- SrSc2Te4 (space group Pnma), gap: own, wavelength: 589, thickness: 500: r2SCAN with independent particles and r2SCANh's gap, at long wavelengths long-wavelength refractive index (IPA) 2.97, Δn(ω→0) in the IPA 0.098
- ScNb2B6 (space group P6/mmm, No. 191): DFT-r2SCAN net magnetization 0.00 Bohr magnetons per atom
- In2SnS (space group I-42d): DFT-HSE06 computed bandgap energy 0.18 eV
- V4CrOs (space group Cmmm, No. 65): DFT-r2SCAN modulus of rigidity 117 GPa, tensile modulus 304 GPa
- Ta2Mo (space group I4/mmm): DFT-r2SCAN mean atomic volume 17.1 Å^3/atom
- V4FeGa (space group C2/m, No. 12): DFT-r2SCAN ΔHf -0.11 eV atom⁻¹
- ruthenium tetraboride (space group Pmmn, No. 59): DFT-r2SCAN incompressibility 280 GPa
- Ca2LaSbO6 (space group P2_1/c, No. 14): DFT-r2SCAN modulus of rigidity 62 GPa, tensile modulus 160 GPa